crystal & symmetry & theory & formation energy from the elements [eV atom⁻¹] \\
\hline
CaIrB & P$\bar{6}$m2, #187 & RPA@r²SCAN & -0.46 \\